Computed values

## W-Ti compound WTi4 (C2/m)
LDA results
density of states within about 0.2 eV of the Fermi energy: 1.437 states/eV per atom

## Mo-Ru compound MoRu5 (Cmmm), at 6 GPa
r²SCAN results
density of states within about 0.2 eV of the Fermi energy: 1.041 states/eV per atom

## Mg-Co-Al compound Mg2CoAl (P63/mmc), on the lattice of Mg2PtAl
r²SCAN results
density of states within about 0.2 eV of the Fermi energy: 0.817 states/eV per atom
GH: 31.35 GPa
Hill Young's modulus EH: 79.75 GPa
elastic stiffness c11: 106.7 GPa
elastic stiffness c12: 50.86 GPa
elastic stiffness c13: 36.03 GPa

## α-NiS (P63/mmc), -2.25% biaxial strain in the (0001) plane
rSCAN results
density of states within about 0.2 eV of the Fermi energy: 0.615 states/eV per atom

## K3MoS4 (potassium molybdenum sulfide) (I-43m)
v2-sregTM results
density of states within about 0.2 eV of the Fermi energy: 0.466 states/eV per atom
spin polarization near EF: 96.94 %
largest on-site spin moment: 0.738 Bohr magnetons

## In2Se (indium selenide) (Fmm2)
LDA results
density of states within about 0.2 eV of the Fermi energy: 0.336 states/eV per atom
mean Fermi speed: 7.091 10⁵ m/s

## FeI4 (I-42m)
rVV10 results
density of states within about 0.2 eV of the Fermi energy: 0.732 states/eV per atom
spin polarization near EF: 93.10 %
GH: 4.36 GPa
Hill Young's modulus EH: 12.00 GPa
elastic stiffness c11: 19.94 GPa
elastic stiffness c12: 13.16 GPa

## ordered Mg0.25Cd0.25Hg0.5Se (P4mm), on the lattice of MgCdHg2S4
BEEF-vdW results
density of states within about 0.2 eV of the Fermi energy: 0.372 states/eV per atom

## Fe-Co compound FeCo (Pnma)
optB88-vdW results
density of states within about 0.2 eV of the Fermi energy: 1.223 states/eV per atom
spin polarization near EF: -34.25 %
largest on-site spin moment: 2.478 Bohr magnetons
experiment: FeCo (Pm-3m): ordered moment 2.8 μB (for Fe, ordered alloy, approximate, neutron diffraction and magnetization)

## Pt-Co-Al compound Pt2CoAl2 (I4/mmm)
AM05 results
density of states within about 0.2 eV of the Fermi energy: 0.943 states/eV per atom
spin polarization near EF: -70.98 %
largest on-site spin moment: 1.625 Bohr magnetons

## BaCa2Sn (Cmcm), +1.6% biaxial strain in the (001) plane, other dimensions held
r²SCAN+D3(BJ)-ATM+SOC results
density of states within about 0.2 eV of the Fermi energy: 0.323 states/eV per atom
elastic strain energy: 3.911 meV atom⁻¹
half-trace of the in-plane stress tensor (compression negative): 0.912 GPa

## Pd-Sn compound PdSn4 (Ccce), +2% biaxial strain in the (001) plane
r²SCAN results
remark: doubtful
density of states within about 0.2 eV of the Fermi energy: 0.341 states/eV per atom
elastic strain energy: 2.779 meV atom⁻¹